Within HSE, Br₃Cd₃Sb (Pm-3m) is found to have a computed energy band gap of 0.00 eV.

Within r²SCAN, MnPt3 (P63/mmc) is found to have a lattice constant a of 5.516 Å, a c lattice constant of 9.106 Å, a density of 17.72 g cm⁻³, an average distance from each atom to its closest neighbor of 2.751 Å and a minimum distance between any two atoms of 2.740 Å.